## otherwise H-saturated 3C-SiC(001)-2×1 slab, reaction NH2* → NH2(g) (desorption of a radical) at a surface Si atom, neighbouring Si atom carrying H, lateral cell area 1.52 nm²
r²SCAN+rVV10 results
Si-N bond length before breaking: 1.71 angstrom